DFT results

Task: estimate the r2SCAN+rVV10 result for BL CrCl₃ (remark: this method failed a lab check: normal stiffness).
Answer: k_n 48.0 GPa/nm

Q: What does HSE06 with r2SCAN's spin-orbit shift give for HfSeS on Mo0.25W0.75Se2?
A: The calculated energy gap of the bottom layer is 1.74 eV and the calculated energy gap of the top layer is 1.41 eV.

Q: What does r2SCAN+rVV10 give for Pmc21 InGaN2(100) [wurtzite (11-20)] on Cm InGa3N4(010) [wurtzite (11-20)]?
A: The work of separation is 3.96 J/m^2, the shortest film–substrate distance is 1.93 Å and the interface dipole potential step ΔV is 0.635 eV.

Task: estimate the r2SCAN result for Sc₅HfC₄ (space group C2/m).
Answer: ΔH_f -0.68 eV atom⁻¹